| Formula | Symmetry | System | Functional | Result |
|---|---|---|---|---|
| YLaBr3Cl3 | No. 174 | 1/1 superlattice | DFT-PBEsol | D_calc 4.533 g cm⁻³; average distance from each atom to its closest neighbor 2.911 Å; unit cell dimension a 7.612 Å; c-axis length 4.189 Å; average nearest-neighbor distance around Cl (CN = 3) 2.869 Å; average nearest-neighbor distance around Br (CN = 3) 3.027 Å |
| Co2PtIrSi4 | No. 6 | 2/2 superlattice | MACE-MPA-0 (machine-learned potential) | cell volume per atom 13 Å^3/atom |
| YCaRbTe3 | No. 63 | - | DFT-PBEsol | theoretical Eg 1.4 eV |
| GaAlIn2Sb4 | No. 160 | 2/2 superlattice | PET-OMat-S (machine-learned potential) | enthalpy of formation -0.1 eV per atom |